Computed values

## Sc2Te2S2O13 (P-1, #2)
r²SCAN results
hole effective mass m_h* at 31° from [001]: 5.7 m_e
hole effective mass at 36° from the a axis: 9.9 m_e
hole effective mass at 17° from the normal to the ac plane: 20 m_e

## Rb2EuCl4 (I4/mmm, #139)
r²SCAN+rVV10 results
hole effective mass m_h* in the (001) plane: 14 m_e